Simulation summary

YSc2AlN4 (R-3m), at 9 GPa by hybrid DFT (HSE06) -> computed smallest direct gap 2.272 eV
CsHTe3 (P21) by DFT-PBEsol -> computed smallest direct gap 1.128 eV
As5Ga2In3 (R3m), ε_biax = -1.5% in the (0001) plane by hybrid DFT (HSE06) -> computed smallest direct gap 0.461 eV
HfO4Sn (Cmmm) by DFT (LDA) -> computed smallest direct gap 2.236 eV
B4P3Sb (Amm2), -0.75% axial strain in the [100] direction by hybrid DFT (HSE06) -> computed smallest direct gap 1.134 eV
Mg2S7Zn5 (R3m) by DFT (r2SCAN) -> computed smallest direct gap 2.865 eV
tetragonal barium peroxide (I4/mmm), -3% axial strain in the [100] direction by hybrid DFT (HSE06) -> computed smallest direct gap 3.885 eV
zinc-blende BeS (F-43m), -1% uniaxial strain along [001] by M06-SX -> computed smallest direct gap 7.141 eV, energy relative to the unstrained cell 0.585 meV/atom, uniaxial stress, positive in tension -1.301 GPa
Cd3Se2Te2Zn (R3m) by PBEsol0 -> computed smallest direct gap 1.681 eV
C3Si2Ti (P3m1), constrained to the TaSi2C3 lattice by DFT (LDA) -> computed smallest direct gap 1.154 eV
AsCaNa (F-43m) by r2SCAN50 -> computed smallest direct gap 4.434 eV
AsBa5P7 (Cm), constrained to the Ca5AsP7 lattice by GW (G₀W₀@r2SCAN) -> computed smallest direct gap 0.827 eV
BrCl2K (R-3m) by PBEsol0 -> computed smallest direct gap 4.846 eV
SSe3Sr6Te2 (C2/m) by MS-PBEl -> computed smallest direct gap 2.426 eV
gallium tantalate (C2/m), constrained to the InTaO4 lattice by AK13 -> computed smallest direct gap 4.644 eV
LaLuCu2O2Se2 (P4mm) by DSH+SOC -> computed smallest direct gap 2.506 eV